Computed values

LaOs2Be2C [P4/mmm]; r2SCAN; heat of formation -0.20 eV atom⁻¹
Zr2Au [I4/mmm]; PBE; heat of formation -0.43 eV atom⁻¹
ScMgRhPb [F-43m]; r2SCAN; heat of formation -0.41 eV atom⁻¹
K3CrH5 [P4/mmm]; r2SCAN; heat of formation -0.12 eV atom⁻¹
NiV5N4 [P-6m2]; PBE; heat of formation -0.88 eV atom⁻¹
IrSeI [F-43m]; rev-vdW-DF2; heat of formation -0.15 eV atom⁻¹
InAlS3 [R-3]; r2SCANh; heat of formation -0.99 eV atom⁻¹
RhAsTe [Pmn2_1]; r2SCAN+rVV10; heat of formation -0.55 eV atom⁻¹